## the third transition state in the aqueous cleavage of the Si-N bond of SiF2-NH in the ring SiF2NH(SiH2NH)3 (a cluster model of silicon nitride) by OH⁻, 3 further explicit waters, etchant at 1 mol/L, associative path; at this point: H transfer
ωB97M-V/SMD//B3LYP-D4 results
Si(central)–N(leaving) Wiberg index: 0.55
IAO net charge q(Si) of the central atom: 1.87 e
IAO charge on the leaving N: -1.03 e

## third intermediate in the aqueous cleavage of the Si-N bond of Si(NH2)F2-N(SiH3)2 (a cluster model of silicon nitride) by HO2⁻ (keeping its O-O bond), 3 further explicit waters, etchant at 1 mol/L, associative path; at this point: adduct
ωB97M-V/SMD//B3LYP-D4 results
Si(central)–N(leaving) Wiberg index: 0.62
IAO net charge q(Si) of the central atom: 1.84 e
IAO charge on the leaving N: -1.33 e

## second transition state for NH3-assisted hydrolysis of the Si–N bond in the silicon nitride cluster model Si(NH2)(OH)2-N(SiH3)2 in aqueous solution, 3 further explicit waters, etchant at 1 mol/L, associative path; at this point: H transfer
ωB97M-V/SMD//B3LYP-D4 results
Si(central)–N(leaving) Wiberg index: 0.69
IAO net charge q(Si) of the central atom: 1.80 e
IAO charge on the leaving N: -1.32 e

## the first intermediate in the aqueous cleavage of the Si-N bond of SiF3-N(SiH3)2 (a cluster model of silicon nitride) by H3PO4, 4 further explicit waters, etchant at 1 mol/L, associative path; at this point: adduct
ωB97M-V/SMD//B3LYP-D4 results
Si(central)–N(leaving) Wiberg index: 0.75
IAO net charge q(Si) of the central atom: 1.96 e
IAO charge on the leaving N: -1.33 e
new-bond Si–O Wiberg index: 0.59